Calculated properties

According to HSE06 hybrid DFT, a S substitutional (SSi) in Si-I (charge +1, spin 1/2, about Td symmetry, nucleus: S with 4 Si at 2.44 Å, part of the defect, 2.44 Å from the atom with the most spin) (remark: the isotropic part lacks core polarization) has an isotropic ³³S hyperfine coupling a of 328 MHz and an axial ³³S hyperfine coupling b (A∥ = a + 2b) of 0.00 MHz.
According to r2SCAN+rVV10, the band of the bend of OH bonded to Al and Hf (mixed with the Al-C stretch of CH2 bonded to Al and C; the lower in wavenumber of 2 such; one mode per cell) at the reacting site after the step O-H* + AlEt3 → O-AlEt2* + C2H6 on hydroxylated (-111)-oriented monoclinic HfO2 surface with 2.3 × 10¹⁴ terminal and 2.3 × 10¹⁴ bridging OH per cm² (1.3 nm² per periodic cell) (remark: not checked against measurements; the product may have lower forms) has an infrared intensity (per cell, field normal to the surface) of 0.2 km/mol.
At the r2SCAN on HSE06 geometries level, a P–Mg defect pair (PC–MgSi) in 4H-SiC (4H polytype, charge 0, spin 1/2, on the quasi-cubic site of C and the quasi-cubic site of Si, about Cs symmetry, nucleus: C with 4 Si at 1.88 to 1.90 Å, 2.83 Å from the atom with the most spin, mean of 2 alike) (remark: in a test radical the isotropic part was over 25% off the all-electron value) shows an isotropic ¹³C hyperfine coupling a of 15.3 MHz and an axial ¹³C hyperfine coupling b (A∥ = a + 2b) of 7.12 MHz.
At the HSE06 hybrid DFT level, a K–Ge defect pair (K_i–Ge_Si) in α-quartz SiO2 (charge 0, spin 1/2, about C1 symmetry, nucleus: O with 1 Si at 1.60 Å, 1 Ge at 1.86 Å and 1 K at 2.46 Å, 1.86 Å from the atom with the most spin) (remark: this charge is never the stable one) shows an isotropic ¹⁷O hyperfine coupling a of -52.2 MHz, an axial ¹⁷O hyperfine coupling b (A∥ = a + 2b) of -6.77 MHz, a quadrupole coupling eQVzz/h of ¹⁷O of -6.28 MHz, a field-gradient asymmetry η of 0.27, a net spin on the atom (in its Voronoi cell) of 0.045 electrons and a net s spin on the atom (in its PAW sphere) of 0.006 electrons.
At the RPBE//rev-vdW-DF2 level, AlH3(N(CH3)3) adsorbed on Al-terminated γ-TiAl(110) precovered with 8.8 Cl per nm² (slab cell with a surface area of 1.37 nm²) (remark: the same calculation in rev-vdW-DF2 missed its lab check on clean surfaces; the surface itself rearranges; the layer rearranges into a lower form than its reference; an adsorbed state may be short-lived; it may split as it lands; the layer has a lower arrangement that the search missed; the search may have missed a lower arrangement of the layer; may include a further rebuilding of the surface; the layer is metastable) shows an adsorption energy (negative if bound) of -0.89 eV.
At the RPBE ΔSCF on r2SCAN+rVV10 geometries level, a Si atom (in a molecule with no bond to the surface; bonded to 2 N and 2 C) of intact adsorbed SiMe2(NMe2)2 on Ru(0001) fully covered with fcc-site H (coverage = 0.99/nm2) (remark: not checked against measurements; at best metastable, as a reacted form is lower; the hole is probably overscreened in this small cell) shows a core-level Si 2p3/2 binding-energy shift (relative to Si bonded to 2 N and 2 C in gaseous SiMe2(NMe2)2, after adding the adsorbate-free surface's work function) of -0.31 eV.
At the r2SCAN meta-GGA level, S at an interstitial site (S_i) in titanium nitride (Ti2N) (space group P4_2/mnm) (ground-state site, S displaces host N from its site, 6-fold Ti coordination, ejected N off the lattice) shows a vibrational energy ħω of S in the fixed host (lowest of three modes) of 48 meV, a vibrational energy ħω of S in the fixed host (middle of three modes) of 58 meV and a vibrational energy ħω of S in the fixed host (highest of three modes) of 58 meV.
At the harmonic transition-state theory on r2SCAN+rVV10//rev-vdW-DF2 level, the reaction Rh(MeCp)(chd)* → Rh(cyclo[C(CH2)CHCHCHCH])(chd)* + H* on Rh(100) (chd: 1,3-cyclohexadiene) (remark: the same calculation in rev-vdW-DF2 missed its lab check on barriers; an adsorbate's ring lies on the surface, and has nearly left its metal) shows a log10 of the backward rate constant in s⁻¹ (300 °C, per site at unit coverages) of -19.6.
At the DFT-LDA level, (Al, W):ZrO2, antipolar orthorhombic Pbca, Al/(all cations) = 12.5%, W/(all cations) = 6.25% (cell and ions relaxed to zero stress, single Zr26Al4W2O64 SQS cell) (remark: not checked against measurements) shows a shortest edge of the pseudocubic cell of 4.928 Å, a middle edge of the pseudocubic cell of 4.989 Å and a longest edge of the pseudocubic cell of 5.151 Å.
According to r2SCAN on HSE06 geometries, a vacancy–Si defect pair (VN–SiAl) in wurtzite AlN (space group P6_3mc) (charge -3, spin 1/2, about Cs symmetry, nucleus: Al with 4 N at 1.83 to 2.03 Å, 2.77 Å from the atom with the most spin) has a net spin on the atom (in its Voronoi cell) of -0.005 electrons.
At the RPBE-D3//r2SCAN+rVV10 level, CoCp2 adsorbed on hydroxylated β-Ga2O3(010), with 5.8 terminal OH and 5.8 bridging OH per nm² (molecular adsorption, coverage 0.73 nm⁻²) (remark: not checked against measurements) shows an adsorption energy (negative if bound) of -0.89 eV.
At the PBEsol on HSE06 geometries level, a Nb–F defect pair (NbZr–FO) in monoclinic ZrO2 (space group P2_1/c) (charge +1, spin 1/2, on the O site with 3 Zr at a mean 2.09 Å, about C1 symmetry, nucleus: Zr with 7 O at 2.05 to 2.26 Å, 3.4 Å from the atom with the most spin) (remark: not checked against measurements) shows a quadrupole coupling eQVzz/h of ⁹¹Zr of -26.2 MHz.
According to r2SCAN+rVV10, a single Mg adatom at a close-packed step of W(110) (remark: the slab's magnetism may be an artefact) has a distance to the nearest W atom (at the step's foot) of 2.80 Å, a Bader charge (at the step's foot) of 1.33 e and a magnitude of its Hirshfeld spin moment (at the step's foot) of 0.00 μB.
At the r2SCAN+rVV10 level, one hafnium atom on an unsupported 1H-MoSe2 monolayer with two neighbouring columns of selenium removed (remark: not checked against measurements; leaving the opening costs more) shows a barrier to pass through the sheet from where it lands of 1.24 eV.
At the TASK on r2SCAN geometries level, F-43m GaSb containing 2.7×10²⁰ cm⁻³ of Si_Sb defects (1.56% of Sb sites) (neutral dopants in a periodic supercell, lattice constants fixed at the undoped r2SCAN+rVV10 values, without SOC) (remark: the same calculation in HSE06 missed its lab check) shows a rise of the absorption edge of 0.312 eV, an optical effective mass of the holes of 0.295 m_e and a unscreened plasma energy of 1.13 eV.
At the r2SCAN+rVV10 level, the 5-cation-layer CeO2(111) slab (fluorite, Fm-3m) in vacuum (surface excess of 2 O per 51 Å² on each side, as peroxo species) (remark: not checked against measurements) shows a mean bond length in cation layer 1 (counted from the surface, mean of both faces) of 2.361 Å, a mean bond length in cation layer 2 (counted from the surface, mean of both faces) of 2.348 Å and a mean bond length in cation layer 3 (counted from the surface, mean of both faces) of 2.350 Å.